{"formula": "Ca2Sc2N3", "sg": "R-3m", "xc": "r2SCAN", "bulk elastic modulus [GPa]": 80}
{"formula": "AuInSiTe₄", "sg": "#82", "case": "temperature: 900, bands: hse06, doping: 19", "xc": "Boltzmann transport at a constant relaxation time (r2SCAN's bands fitted to HSE06's, with spin-orbit coupling)", "thermopower at n = 10¹⁹ cm⁻³ and T = 900 K within the constant scattering time approximation [uV/K]": -428, "electron inertial (conductivity) effective mass at 900 K for n = 10¹⁹ cm⁻³ [m_e]": 0.44, "Fermi surface complexity factor at an electron concentration of 10¹⁹ cm⁻³ and 900 K": 3.1, "(S²σ)_max for electron doping (CRTA, τ = 10 fs, T = 900 K) [μW/(cm K²)]": 58.0, "best-axis power factor S²σ at optimal electron doping at 900 K for a relaxation time of 10 fs [μW/(cm K²)]": 70.0, "thermoelectric power factor (PF) anisotropy ratio, best/worst axis, with electron doping optimized for the best axis (T = 900 K)": 2.0}
{"formula": "Cu₃HfNaO₆Ti", "sg": "#182", "xc": "r2SCAN", "shear modulus [GPa]": 47, "Young's modulus [GPa]": 125}
{"formula": "O₁₃V₆", "sg": "#12", "xc": "r2SCAN+U", "E_form [eV per atom]": -2.40, "experiment": "formation enthalpy -4456 kJ/mol (298 K)"}